DFT results

## hydroxylated α-Al₂O₃(0001) surface with 15.3 bridging OH groups per nm², O atom (in C4FeO4; bonded to C; 3.8 Å above the adsorbate-free surface's top heavy atom; one of 2 alike) of the adsorbed product of the step Fe(CO)5 → Fe(CO)4* + CO, θ = 0.73 nm⁻²
r²SCAN on r²SCAN+rVV10 geometries results
remark: the product may have lower forms; less sure, as electrons probably drifted into a level that the hole pulls down
Bader charge of O with the core hole (hole charge included): -0.68 e
adsorbate Bader electron gain in the core-hole state (overstates charge transfer): 0.15

## hydroxylated monoclinic HfO₂(001) surface (7.6 bridging OH/nm²), surface O atom (bonded to 2 Hf, and to B of the adsorbate; accepting an H bond from O; 0.1 Å below the adsorbate-free surface's top heavy atom) beside intact adsorbed BF3, θ = 0.95 nm⁻²
r²SCAN on r²SCAN+rVV10 geometries results
ground-state partial charge on O from Bader analysis: -1.45 e
Bader charge of O with the core hole (hole charge included): -0.86 e